Within r2SCAN+rVV10, rutile-structured TiO$_{2}$ ((101) film at -3% biaxial strain, space group P21/c, the ideal rutile cell's axes) (remark: this method missed its lab check; r2SCAN+rVV10 missed a lab check of how strain shifts anatase's soft mode; undoped rutile TiO2 comes out much too soft) is found to have an a-axis soft-mode frequency of 118 cm-1, a soft-mode frequency along the b axis of 92 cm-1, a frequency of the soft mode polarized along c of 118 cm-1, a soft-mode dielectric strength normalised to the sum over all polar phonons (E ∥ a) of 0.80, a fraction of the b-axis ionic permittivity due to the soft mode of 0.21 and a fraction of the c-axis ionic permittivity due to the soft mode of 0.57.

Within DFT-r2SCAN, an O atom (bonded to 1 In, 1 Ga and 2 Zn; 2.59 Å from the defect) at an O vacancy holding one H (charge -1; as H on metal; the missing O was bonded to 1 Ga and 2 Zn; nearest metals In at 1.6 Å, In at 1.8 Å, Zn at 1.9 Å, Zn at 3.5 Å and In at 3.6 Å) in a-InGaZnO (In:Ga:Zn = 5:1:3) (remark: not checked against measurements; a learned potential made the glass; it may ionize in a larger cell; metals trap two of the electrons, and in HSE06 such forms are almost never as stable as charge +1; without the cell's charged background, about 0.2 eV higher per unit of positive charge; with the core hole its sign may differ) is found to have an initial-state ΔBE(O 1s) vs. the O mean in the defect-free film of -0.14 eV and an initial-state contribution to the O 1s binding energy shift, referenced to the same atom with no defect present of -0.06 eV.

Within harmonic transition-state theory on r2SCAN+rVV10//rev-vdW-DF2, CH$_{2}$NH* → CH$_{2}$N* + H* on Si-terminated HfSi(210) (b < c < a) (remark: the same calculation in rev-vdW-DF2 missed its lab check on barriers) is found to have a log10 of the forward rate coefficient in s⁻¹ at 200 °C of 3.3, a log10 of the forward rate coefficient in s⁻¹ at 300 °C of 5.1, a log10 of the forward rate coefficient in s⁻¹ at 400 °C of 6.3, a log10 of the backward rate constant in site⁻¹ s⁻¹ at 300 °C and unit coverages of 1.9 and a log10 of the reactive sticking probability at 300 °C of 0.0.

Within detailed balance with unit sticking on r2SCAN+rVV10//rev-vdW-DF2, cyclo-CH$_{2}$CH$_{2}$CH$_{2}$CH$_{2}$CH$_{2}$CH$_{2}$ adsorbed on Ir(211) (remark: the same calculation in rev-vdW-DF2 missed its lab check on binding energies) is found to have a base-10 logarithm of the desorption rate constant in s⁻¹ at 200 °C of 4.1, a base-10 logarithm of the desorption rate constant in s⁻¹ at 300 °C of 6.1 and a base-10 logarithm of the desorption rate constant in s⁻¹ at 400 °C of 7.4.

Within HISS + one-dimensional multiphonon theory with HSE06 coupling, gold in an interstitial position in monoclinic HfO$_{2}$ (total spin moment of 0 μB in the +3 charge state and 1 μB in the +2 charge state) (remark: one charge is never the lowest (negative U); the host also self-traps holes; the repulsion is overstated; such values missed their lab check badly, and real capture can be far faster) is found to have a direct non-radiative multiphonon capture cross-section for holes at 300 K, defect initially in charge state +2 of 8.5e-24 cm².

Within r2SCAN + SOC, LuCuSi (P63/mmc) (r2SCAN structure) is found to have a ballistic conductance per unit area across the (0001) plane of 0.233 ×10¹⁵ S/m², a ballistic conductance per unit area across the (10$\bar{1}$0) plane of 0.336 ×10¹⁵ S/m², a ballistic conductance per unit area across the (11$\bar{2}$0) plane of 0.343 ×10¹⁵ S/m² and a ballistic conductance per unit area across the (10$\bar{1}$1) plane of 0.325 ×10¹⁵ S/m².

AlMe2(OiPr) adsorbed on bare W(110) (coverage 0.88 per nm², reacted: split into AlC4H10O (on W) and CH3 (on W), 1 Al-C bond opened) was studied in r2SCAN+rVV10 (remark: this method missed its lab check; counts from the monomer, though the vapour can be largely dimers; other products may be lower), where its ΔE$_{ads}$, reactive, from the gas phase (exothermic < 0) equals -3.41 eV.

N on O's site in amorphous In-Ga-Zn oxide (In:Ga:Zn = 3:2:1) (charge +1, as N bonded to an O, with O bonded to Ga at 1.83 Å, In at 2.40 Å, and N bonded to Ga at 1.93 Å, Zn at 2.11 Å, In at 2.19 Å) was studied in DFT-r2SCAN (remark: a learned potential made the glass), where its O-N bond length equals 1.554 Å, its harmonic frequency of the defect's highest localized mode with the host clamped equals 729 cm-1, its AIM charge q(O) of that atom equals -0.91 e and its AIM charge q(N) of that atom equals -0.89 e.